ωB97M(2)//PBE0-D3(BJ) gives the gas-phase reaction NbCl4(NCO) → NbCl4 + NCO (remark: not checked against measurements) a BDE_298 of 312.0 kJ mol⁻¹.
HSE06 + Boltzmann transport with a constant mean free path gives β-NbPd3 (geometry optimized at the r²SCAN level, axis convention c < a < b) (remark: the same calculation in r2SCAN missed its lab check; so anisotropic that a polycrystal's value can lie far from the mean) an effective carrier density derived from the magnitude of the averaged Hall coefficient at 295 K of 3.65 ×10²² cm⁻³ and a Hall-effect mobility at 295 K per nm of carrier mean free path of 0.818 cm2/V·s.
r2SCAN on HSE06 geometries gives a Zn–Zn defect pair (ZnSi–ZnSi) in diamond cubic Si (charge +1, spin 1/2, about C2h symmetry, nucleus: Si with 4 Si at 2.35 to 2.36 Å, 3.82 Å from the atom with the most spin, mean of 2 alike) (remark: probably depends on the cell's size; sensitive to the k-mesh; the isotropic part lacks core polarization) a ²⁹Si isotropic hf coupling (A_xx + A_yy + A_zz)/3 of -5.34 MHz and an axial component b of the ²⁹Si hyperfine tensor (A∥ = a + 2b) of -2.24 MHz.
RPBE gives a Si dangling bond (three Si back bonds) near the interface of HfO2/SiO2/Si(001) (0.6 Å into the Si from interface 4, the lower (001) face of Si against SiO2, total charge 0, reaction: Si• + HF → Si-F + H) (remark: one path at one site in one model; the released atom ends up bonded, not free; not checked against measurements) a reverse energy barrier of 1.09 eV.
BEEF-vdW on rescaled rev-vdW-DF2 geometries predicts that C in place of one Ti atom in the top plane of the Si/Ti-terminated C54-TiSi2(131) surface (a < b < c setting, C relaxes off-site) (remark: the same calculation in rev-vdW-DF2 missed its lab check on pure metals; metastable, as the impurity lies lower away from the site) has a C-on-Ti formation energy E_form (chemical potentials: gas-phase CH4 − 2 H2 for C, elemental solid for Ti) of 4.18 eV and a seg. energy (ref. like site at depth 4.6 Å, negative favors this site) of -2.19 eV.
r2SCAN+rVV10 gives an O atom (bonded to H and C; donating an H bond to O) of intact adsorbed HCOOH on bare amorphous InGaZnO4 substrate (adsorbate coverage of 0.86 per nm²) (remark: one small patch, and a learned potential made the glass; at best metastable, as a reacted form is lower) an O-H bond distance of 1.03 Å, an O-C bond distance of 1.28 Å, a r(H···O) as hydrogen-bond donor of 1.61 Å and a perpendicular height above the outermost heavy atom of the adsorbate-free substrate of 0.8 Å.
LAK on r2SCAN geometries gives an O atom (bonded to 1 Ga and 2 Zn; 3.33 Å from the defect) at an O vacancy holding one H (charge -1; as H on metal; the missing O was bonded to 1 In, 1 Ga and 1 Zn; nearest metals Zn at 1.5 Å, Ga at 1.6 Å, In at 2.4 Å, Ga at 3.1 Å and Zn at 3.3 Å) in amorphous 1:3:2 indium-gallium-zinc oxide (remark: such values missed their lab check; a learned potential made the glass; the structure isn't a minimum in HSE06; metals trap two of the electrons, and in HSE06 such forms are almost never as stable as charge +1) an oxygen-17 quadrupolar coupling C_Q of 5.13 MHz.
r2SCAN on r2SCAN+rVV10 geometries gives a surface O atom (bonded to Si, and to Hf of the adsorbate; 0.4 Å below the adsorbate-free surface's top heavy atom) beside the adsorbed product of the step O-HfCl3* + iPrOH → O-HfCl2(OiPr)* + HCl (earlier: HfCl4 binds at O-H and loses Cl as HCl) on silanol-terminated SiO2 (α-cristobalite, (101) face) with 4.9 single ≡Si–OH sites per nm² (adsorbate coverage of 0.61 per nm²) (remark: the product may have lower forms) a Q_Bader of O (ground state) of -1.44 e and a q_Bader(O) with the core hole (hole charge included) of -0.82 e.